Computed values

crystal  space group  theory  electron-phonon coupling constant λ (r2SCAN)
PbZr2O2  I4/mmm, tetragonal  linear response in r2SCAN  0.70